r2SCAN+rVV10 gives a free-standing (-111) film of 2 cation layers cut from monoclinic (P21/c) ZrO2 (bare) (remark: the same calculation in HSE06 missed its lab check; the k-mesh can miss a band edge) an average bulk-referenced IP of the two surfaces of 6.97 eV. r2SCAN+rVV10 predicts that a freestanding HfO2 membrane with (001) faces and 6 cation layers, derived from the polar oIII polymorph (Pca2_1) (polar axis c, 1×2 cell, with 3 × (OH⁻ added on the positive face and H⁺ added on the negative face) per 52 Å² cell) (remark: not checked against measurements; sensitive to the arrangement of H; the k-mesh can miss a band edge) has an ionization energy (IE) of the surface toward which the polarization points of 7.16 eV, an ionisation potential at the negatively polarised face of 6.43 eV, a depth of the conduction band minimum below the vacuum level of the positive polar face of 2.76 eV, an EA of the negatively polarized surface of 2.02 eV and a theoretical electronic band gap (counting any surface states) of 4.40 eV. one-shot HSE06 on r2SCAN+rVV10 orbitals and geometries gives an isolated slab of 6 cation layers cut parallel to the (-201) plane of β-Ga2O3 (space group C2/m) (indexed on a 12.2 × 3.0 × 5.8 Å cell, bare) (remark: this method missed its lab check; the k-mesh can miss a band edge) an average bulk-referenced IP of the two surfaces of 9.17 eV. one-shot HSE06 on r2SCAN+rVV10 orbitals and geometries predicts that a free-standing (011) film of 8 cation layers cut from polar orthorhombic (Pca21) Hf0.5Zr0.5O2 (polar axis c, Hf and Zr in alternate planes, with 1 × (O replaced by N on the positive face and O replaced by F on the negative face) per 37 Å² cell) (remark: this method missed its lab check; the k-mesh can miss a band edge) has an ionization energy (IE) from the bulk VBM at the face with positive polarization charge of 7.13 eV and an ionization energy from the bulk VBM at the negative polar surface of 7.31 eV. r2SCAN+rVV10 gives a free-standing (001) film of 6 cation layers cut from polar orthorhombic (Pca21) HfO2 (polar axis c, 1×2 cell, with 2 × (OH⁻ added on the positive face and H⁺ added on the negative face), doped with 1 Si for Hf per 52 Å² cell, dopants in the outermost cation layer at the polarization's positive face) (remark: not checked against measurements; sensitive to the arrangement of H; the k-mesh can miss a band edge) an ionization energy (IE) of the surface toward which the polarization points of 6.64 eV, an ionisation potential at the negatively polarised face of 5.80 eV, a depth of the conduction band minimum below the vacuum level of the positive polar face of 2.48 eV, an EA of the negatively polarized surface of 1.64 eV and a theoretical electronic band gap (counting any surface states) of 4.16 eV.